Crystal & System & Functional & Net Bader charge on the adsorbate [e] & Work function change on adsorption [eV] & Highest harmonic wavenumber of the adsorbate [cm-1] \\
\hline
RhCl(CO) on the (111) surface of rhodium precovered with 4.0 iodine atoms per nm² & 1.01 nm² surface supercell & rev-vdW-DF2 & -0.51 & 0.38 & 1773 \\